{"compound": "Dy₆O₁₂W", "space_group": "R-3", "method": "r2SCAN meta-GGA", "ΔE_f [eV per atom]": -3.66, "observed": "Dy6O12W (phase not stated): formation enthalpy = -6543 kJ/mol (298 K)"}